rhombohedral Sb₂Se₂S (R3m, No. 160) was studied in r2SCAN+rVV10 (remark: has imaginary modes; without LO-TO splitting), where its ω_max(Γ) equals 257 cm-1. Electron carriers in hexagonal LaTa₇O₁₉ (P-6c2, No. 188) was studied in HSE06+SOC, where its Seebeck coefficient (1e+18 cm⁻³ doping, 900 K) equals -726 μV/K, its Seebeck coefficient (1e+19 cm⁻³ doping, 900 K) equals -528 μV/K, its Seebeck coefficient (1e+20 cm⁻³ doping, 900 K) equals -331 μV/K and its Seebeck coefficient (1e+21 cm⁻³ doping, 900 K) equals -143 μV/K. Within r2SCAN+rVV10, triclinic Ti(IO₃)₄ (P-1, No. 2) is found to have a F_vib including zero-point energy at 50 K of 65 meV per atom, a F_vib including zero-point energy at 100 K of 63 meV per atom, a F_vib including zero-point energy at 200 K of 50 meV per atom, a F_vib including zero-point energy at 298 K of 31 meV per atom, a F_vib including zero-point energy at 600 K of -66 meV per atom and a F_vib including zero-point energy at 1000 K of -249 meV per atom. rhombohedral MgCdO₂ (R-3m, No. 166) was studied in r²SCAN, where its high-frequency dielectric constant equals 4.18, its ionic contribution to the dielectric constant equals 10.2, its RI equals 2.04, its birefringence magnitude equals 0.035, its below-bandgap Fresnel reflectance equals 0.118 and its electronic polarizability αe equals 5.49 Å³ per formula unit.